Computed values

Within transition-state theory on rev-vdW-DF2 on r²SCAN+rVV10 geometries, a lone H₂ molecule on substrate-free graphene with a C6 ring vacancy whose 6 perimeter carbon sites are occupied by nitrogen (remark: not checked against measurements; the molecule can also react with the sheet; rough, by a factor of ten or more; no tunnelling) is found to have a base-10 logarithm of the membrane-crossing rate per opening in s⁻¹ from the gas phase at 1 bar and 25 °C of 4.2 and a base-10 logarithm of the membrane-crossing rate per opening in s⁻¹ from the gas phase at 1 bar and 400 °C of 6.3.